Ag3SiTe4 [Pmn21] / HSE06 hybrid DFT / calculated band gap: 0.00 eV
KLiSnBr6 [P-31c] / r2SCAN+rVV10 / calculated band gap: 2.42 eV
BaTi2P4O14 [C2/c] / HSE06 hybrid DFT / calculated band gap: 2.97 eV
PuPtAgO6 [P-31c] / HSE06 hybrid DFT / calculated band gap: 0.98 eV